| Crystal | Symmetry | Method | Result |
|---|---|---|---|
| ordered Zr0.5Ti2.5Mn2 | P4/mmm | r²SCAN | mean Bader basin volume (Zr) 22.4 Å³; mean Bader basin volume (Ti) 11.4 Å³; mean Bader basin volume (Mn) 17.5 Å³ |
| V4CaO8 | C2/m | r²SCAN+U | mean Bader basin volume (Ca) 13.2 Å³; mean Bader basin volume (V) 7.5 Å³; mean Bader basin volume (O) 15.1 Å³ |
| MoSrBa2O6 | C2/m | r²SCAN | mean Bader basin volume (Ba) 23.8 Å³; mean Bader basin volume (Sr) 15.5 Å³; mean Bader basin volume (Mo) 8.3 Å³; mean Bader basin volume (O) 14.4 Å³ |
| Pd3Zn2In2 | C2/m | r²SCAN | mean Bader basin volume (Pd) 18.5 Å³; mean Bader basin volume (Zn) 13.4 Å³; mean Bader basin volume (In) 16.7 Å³ |
| ordered AgIn0.5Al0.5 | P4/mmm | r²SCAN | mean Bader basin volume (Ag) 20.5 Å³; mean Bader basin volume (In) 21.6 Å³; mean Bader basin volume (Al) 11.7 Å³ |
| NpNiNaS3 | Cmcm | r²SCAN | mean Bader basin volume (Na) 10.0 Å³; mean Bader basin volume (Ni) 12.7 Å³; mean Bader basin volume (Np) 19.1 Å³; mean Bader basin volume (S) 28.7 Å³ |
| Al6ScY5 | Immm | r²SCAN | mean Bader basin volume (Y) 17.6 Å³; mean Bader basin volume (Sc) 13.3 Å³; mean Bader basin volume (Al) 28.4 Å³ |
| Sr2SnSe4 | P21/m | r²SCAN+rVV10 | mean Bader basin volume (Sr) 20.1 Å³; mean Bader basin volume (Sn) 19.4 Å³; mean Bader basin volume (Se) 37.3 Å³ |
| TlMg2In2Cl7 | C2/m | r²SCAN+rVV10 | mean Bader basin volume (Tl) 29.7 Å³; mean Bader basin volume (Mg) 5.3 Å³; mean Bader basin volume (In) 32.3 Å³; mean Bader basin volume (Cl) 29.4 Å³ |
| PaIn3Br7 | Cm | r²SCAN+rVV10 | mean Bader basin volume (In) 31.5 Å³; mean Bader basin volume (Pa) 20.8 Å³; mean Bader basin volume (Br) 37.8 Å³ |
| ScTaRu2 | P4/mmm | r²SCAN | mean Bader basin volume (Sc) 9.9 Å³; mean Bader basin volume (Ta) 13.2 Å³; mean Bader basin volume (Ru) 20.5 Å³ |
| Fr2HfB2O6 | R-3m | r²SCAN | mean Bader basin volume (Fr) 41.5 Å³; mean Bader basin volume (Hf) 9.9 Å³; mean Bader basin volume (B) 1.7 Å³; mean Bader basin volume (O) 16.4 Å³ |
| MgZnSe2 | Pna21 | r²SCAN+rVV10 | mean Bader basin volume (Mg) 6.8 Å³; mean Bader basin volume (Zn) 14.6 Å³; mean Bader basin volume (Se) 37.8 Å³ |
| ZnTa2O6 | P42/mnm | r²SCAN | mean Bader basin volume (Zn) 8.8 Å³; mean Bader basin volume (Ta) 8.9 Å³; mean Bader basin volume (O) 12.8 Å³ |
| Y2AsO | Pmmn | r²SCAN | mean Bader basin volume (Y) 16.0 Å³; mean Bader basin volume (As) 36.2 Å³; mean Bader basin volume (O) 15.7 Å³ |
| Y8Si11 | Imm2 | r²SCAN | mean Bader basin volume (Y) 16.3 Å³; mean Bader basin volume (Si) 23.6 Å³ |